Crystal & Symmetry & Method & Result \\
\hline
orthorhombic TiMo$_2$ & Cmmm & r2SCAN+SOC & density of states within about 0.2 eV of the Fermi energy 1.091 states/eV per atom \\
Ca2SiTe4 & I-42m & DFT (LDA) & hole effective mass (harmonic mean over directions) 0.925 m₀ \\